{"compound": "Si dangling bond (backed by three O) after F addition, near the SiO2/Si(110) interface (model 2)", "system": "d_int = 3.5 Å (in a-SiO2, from interface #1)", "method": "HISS", "remark": "one site in one model; shallow levels aren't counted; a lower structure may be missing", "stable charge across the gap of Si [e]": 0.00}
{"compound": "Si dangling bond (backed by two Si and one O) with added O near the interface of HfSiO4 on Si(001)", "system": "depth 0.6 Å in the Si, lower (001) face against HfSiO4, interface 2", "method": "HSE06 hybrid DFT", "remark": "one site in one model; shallow levels aren't counted; a lower structure may be missing; the passivant also bonds to other atoms; includes a wider rearrangement of the stack", "stable charge across the gap of Si [e]": -1}